First-principles data

## Nb2V4Co3N3 (C2/c)
r2SCAN results
magnetization: 0.46 T
spin polarisation at the Fermi level: 7 %

## VFe2Rh (P4/mmm, no. 123)
r2SCAN results
magnetization: 0.85 T
spin polarisation at the Fermi level: -84 %

## Cs2LaU3O12 (R-3m)
r2SCAN results
magnetization: 0.031 T
spin polarisation at the Fermi level: -74 %

## filled skutterudite LaFe4As12 (Im-3, no. 204)
r2SCAN results
magnetization: 0.039 T
spin polarisation at the Fermi level: -97 %
measured: saturation moment per atom 0.00353 μB (filled skutterudite)

## ZrTi5Pd6 (Cmmm, no. 65)
r2SCAN results
magnetization: 0.013 T
spin polarisation at the Fermi level: -2 %

## RbMgFe2Br8 (P1, no. 1)
r2SCAN+U+rVV10 results
magnetization: 0.032 T

## Tl2AgGdI6 (P-3, no. 147)
r2SCAN+rVV10 results
magnetization: 0.20 T

## TlAg2Np3S8 (R3m, no. 160)
r2SCAN+rVV10 results
magnetization: 0.31 T
spin polarisation at the Fermi level: 38 %

## Na2Ag3Br8 (C2/m, no. 12)
r2SCAN+rVV10 results
magnetization: 0.032 T
spin polarisation at the Fermi level: 27 %

## Rb5US6 (C2/m, no. 12)
r2SCAN+rVV10 results
magnetization: 0.030 T
spin polarisation at the Fermi level: -99 %

## LiWF6 (P-1, no. 2)
r2SCAN+U results
magnetization: 0.11 T

## CsEuZnS3 (Cmcm, no. 63)
r2SCAN+rVV10 results
magnetization: 0.42 T
spin polarisation at the Fermi level: 100 %

## FePd12Pt3 (P4/mmm, no. 123)
r2SCAN results
magnetization: 0.42 T
spin polarisation at the Fermi level: -42 %

## Pu3I3Cl5 (Amm2, no. 38)
r2SCAN+rVV10 results
magnetization: 0.15 T
spin polarisation at the Fermi level: 32 %

## Y3AgZn3 (C2/m)
r2SCAN results
magnetization: 0.077 T
spin polarisation at the Fermi level: 9 %

## RbUPuO6 (C2/m, no. 12)
r2SCAN results
magnetization: 0.20 T

## TlCeMgBr6 (P-31c)
r2SCAN+U results
magnetization: 0.036 T

## NiPtSn (P2_1/m, no. 11)
r2SCAN results
magnetization: 0.013 T
spin polarisation at the Fermi level: -7 %

## C14H10CuO4 (P2_1/c, no. 14)
r2SCAN+rVV10 results
magnetization: 0.041 T

## PbEuF7 (P2_1, no. 4)
r2SCAN results
magnetization: 0.48 T

## Hf3Co2Ir (Cmmm, no. 65)
r2SCAN results
magnetization: 0.32 T
spin polarisation at the Fermi level: 53 %

## Fe4B3 (Pnma, no. 62)
r2SCAN results
magnetization: 1.65 T
spin polarisation at the Fermi level: -35 %

## SrSc4Mg5 (P4/mmm)
r2SCAN results
magnetization: 0.021 T
spin polarisation at the Fermi level: -5 %

## Tl3Cr2PuTe6 (C2/m)
r2SCAN+rVV10 results
magnetization: 0.35 T
spin polarisation at the Fermi level: 82 %

## Na2MnCrSe4 (P2/m, no. 10)
r2SCAN results
magnetization: 0.48 T
spin polarisation at the Fermi level: 100 %

## CeU2O6 (P-3m1, no. 164)
r2SCAN+U results
magnetization: 0.38 T
spin polarisation at the Fermi level: 100 %

## Hf2MnCo3 (R-3m)
r2SCAN results
magnetization: 0.75 T
spin polarisation at the Fermi level: -21 %

## Cs3Li2UBr9 (P-3m1, no. 164)
r2SCAN+U results
magnetization: 0.044 T

## Ce2UTaN6 (P2_1/c, no. 14)
r2SCAN results
magnetization: 0.085 T
spin polarisation at the Fermi level: 100 %

## Tl3PuSb2Se6 (C2/m, no. 12)
r2SCAN+rVV10 results
magnetization: 0.17 T

## Rb7EuFe6O2(PO4)8 (P-1, no. 2)
r2SCAN+U results
magnetization: 0.22 T

## Ti4SnTe8 (R-3m, no. 166)
r2SCAN+rVV10 results
magnetization: 0.064 T
spin polarisation at the Fermi level: 87 %